We ran SevenNet-l3i5 (machine-learned potential) on BaTi₂TlO₆ in Cm, #8 and found that its lowest zone-center optical phonon frequency (negative if imaginary) is 56.94 cm^-1.